Calculated properties

With PBE+U, we obtain for Ba3Nb2CrO9 (P-3m1) a formation energy of -3.13 eV per atom.
Calculations on Cs<sub>2</sub>ScAgCl<sub>6</sub> (P4/mmm) with PBE (remark: doubtful: it includes the strain energy of another functional's geometry) yield a formation energy of -1.81 eV per atom.
Calculations on Ga<sub>5</sub>InP<sub>6</sub> (P3m1) with r²SCAN yield a formation energy of -0.47 eV per atom.
Calculations on ordered AlP<sub>0.4</sub>As<sub>0.6</sub> (R3m) with PBEsol yield a formation energy of -0.48 eV per atom.
With PBEsol, we obtain for Sc<sub>2</sub>PCl<sub>3</sub> (P4/mmm) a formation energy of -1.67 eV per atom.
Calculations on In<sub>2</sub>PBr (R3m) with r²SCAN (remark: doubtful: it includes the strain energy of another functional's geometry) yield a formation energy of -0.36 eV per atom.
Calculations on ordered ZnS<sub>0.5</sub>Se<sub>0.5</sub> (P6<sub>3</sub>mc) with PBE yield a formation energy of -0.79 eV per atom.
Calculations on K2CaSiO4 (I-42m) with BLYP (remark: doubtful: it includes the strain energy of another functional's geometry) yield a formation energy of -2.41 eV per atom.
With PBE, we obtain for Co2ZnC (Fm-3m) a formation energy of 0.92 eV per atom.
With PET-OMAD-S (machine-learned potential), we obtain for LiZn<sub>2</sub>Al<sub>2</sub> (P4/nmm) a formation energy of 0.00 eV per atom.
With r²SCAN, we obtain for CoCuAl2 (P2/m) (remark: doubtful: it includes the strain energy of another functional's geometry) a formation energy of -0.12 eV per atom.
With PBE, we obtain for ordered Sn<sub>0.25</sub>Ge<sub>0.125</sub>Si<sub>0.625</sub> (Cmm2) a formation energy of 0.14 eV per atom.
With LDA, we obtain for GeWO<sub>5</sub> (I4mm) a formation energy of -1.93 eV per atom.
Calculations on GeSb<sub>2</sub>Se<sub>4</sub> (I-4m2) with WC (remark: doubtful: it includes the strain energy of another functional's geometry) yield a formation energy of -0.17 eV per atom.
Calculations on AgBiO<sub>2</sub> (C2/m) with MACE-MPA-0 (machine-learned potential) yield a formation energy of -0.92 eV per atom.
In experiments on HfN (Fm-3m), the formation enthalpy is -369.4 kJ/mol (NaCl type). With PET-OMAD-S (machine-learned potential), we obtain for rock salt HfN (Fm-3m) a formation energy of -1.94 eV per atom.